DFT results

| formula | symmetry | method | calculated VBM–CBM gap [eV] |
|---|---|---|---|
| LaSb3Se6 | P21/m | HSEsol | 1.1 |
| gadolinium scandium oxide Gd<sub>3</sub>ScO<sub>6</sub> | Ia-3 | r2SCAN meta-GGA | 3.8 |
| TlF | Pm-3m | HSE06 hybrid DFT | 1.6 |
| Zr<sub>2</sub>Se<sub>3</sub>S<sub>3</sub> | Pm | HSE06 hybrid DFT | 1.3 |